DFT results

HSE06 ΔSCF on r²SCAN+rVV10 geometries run on amorphous SiO2 with 4.1 OH per nm², Si atom (in Cl4Si2; bonded to Cl and Si, and to 2 O of the surface) of the adsorbed product of the step O-H* + O-Si(SiCl3)Cl2* → (O)2Si(SiCl3)Cl* + HCl (earlier: Si2Cl6 binds at O-H and loses Cl as HCl; SiCl3 = trichlorosilyl), coverage 0.69 per nm² (remark: not checked against measurements; one small patch, and a learned potential made the glass; the surface is metastable, as it has a lower form; the product may have lower forms) finished: chemical shift ΔE_b of the silicon 2p3/2 binding energy relative to silicon bonded to 3 chlorine atoms and to silicon in Si₂Cl₆ vapour = -0.64 eV